First-principles data

Within optB86b-vdW on r²SCAN geometries, W migration by the vacancy mechanism in Ni2Al3 in P-3m1 (on Ni's site, paired with a vacancy of Ni, rich limits set by the pure elements or spontaneous vacancies, ignoring other compounds) (remark: the same calculation in r2SCAN missed its lab check; an upper bound; diffusion in real samples may be far faster) is found to have a Ni-rich activation energy for diffusion via equilibrium vacancies of 3.51 eV and an Al-rich activation energy for diffusion via equilibrium vacancies of 1.96 eV.